{"formula": "Ga3AlAs2Bi2", "sg": "Pm", "case": "Si dopant on a Ga site (Si_Ga) (site 3 of 3), 16.7% Si substitution", "xc": "PBE", "cell parameter a [Å]": 7.487, "b-axis length [Å]": 4.330, "cell length c [Å]": 7.450, "mean distance between the dopant and its 4 nearest neighbours [Å]": 2.629, "relative change in volume per atom [%]": 0.325}
{"formula": "GeSi3O8", "sg": "C2/m", "xc": "LDA", "cell parameter a [Å]": 8.420, "b-axis length [Å]": 5.451, "cell length c [Å]": 4.222}
{"formula": "cubic Nb3Sn", "experiment": "a = 5.289 Å (Cr3Si type, 75 at.% Nb)", "xc": "PBE", "cell parameter a [Å]": 5.316}
{"formula": "rhombohedral BaTiO3", "sg": "R3m", "case": "Rb substituting for Ba, under -1.6% of biaxial strain in the (0001) plane, 1 in 7", "xc": "PBE", "cell parameter a [Å]": 5.647, "cell length c [Å]": 7.126, "mean distance between the dopant and its 12 nearest neighbours [Å]": 2.888, "relative change in volume per atom [%]": -0.082}
{"formula": "HfZr2Ti2N5", "sg": "C2/m", "xc": "r2SCAN", "cell parameter a [Å]": 10.46, "b-axis length [Å]": 3.145, "cell length c [Å]": 7.710}
{"formula": "HfZrO4", "sg": "P-4m2", "case": "N dopant on an O site (N_O) (next to 2 Hf), -1% equibiaxial strain parallel to (001), N doping level 6.25%", "xc": "PBEsol", "cell parameter a [Å]": 3.533, "cell length c [Å]": 5.224, "mean distance between the dopant and its 2 nearest neighbours [Å]": 2.094, "relative change in volume per atom [%]": 0.697}
{"formula": "Mg2Mo3O8", "sg": "P63mc", "case": "N substituting for O (next to 1 Mg and 3 Mo), 1 in 16", "xc": "PBEsol", "remark": "doubtful: the cell's symmetry or starting geometry may have kept it from a lower structure", "cell parameter a [Å]": 5.779, "cell length c [Å]": 10.29, "mean distance between the dopant and its 4 nearest neighbours [Å]": 2.011, "relative change in volume per atom [%]": 0.848}
{"formula": "W2MoSi6", "sg": "C2/m", "case": "Bi substituting for Si (next to 2 Mo, 5 Si and 3 W), 1 in 30", "xc": "r2SCAN", "cell parameter a [Å]": 8.504, "b-axis length [Å]": 3.232, "cell length c [Å]": 9.702, "mean distance between the dopant and its 10 nearest neighbours [Å]": 2.742, "relative change in volume per atom [%]": 2.270}
{"formula": "MgO", "sg": "F-43m", "xc": "PBE", "cell parameter a [Å]": 4.607}
{"formula": "Y2Sc3N5", "sg": "C2/m", "xc": "PBEsol", "cell parameter a [Å]": 10.85, "b-axis length [Å]": 3.279, "cell length c [Å]": 8.043}
{"formula": "RbAuS", "case": "(100) thin film, approximately 10 Å thick", "xc": "PBEsol", "cell parameter a [Å]": 6.592, "b-axis length [Å]": 8.128, "average nearest-neighbor distance ⟨dNN⟩ [Å]": 2.646, "z_max − z_min of the atomic positions [Å]": 6.609}
{"formula": "Zr2O2TeS", "sg": "P21", "case": "Br dopant on a S site (Br_S), 1 in every 4 substituted", "xc": "PBE", "cell parameter a [Å]": 5.946, "b-axis length [Å]": 5.929, "cell length c [Å]": 5.970, "average nearest-neighbor distance at the doped site [Å]": 2.757, "relative change in volume per atom [%]": 1.051}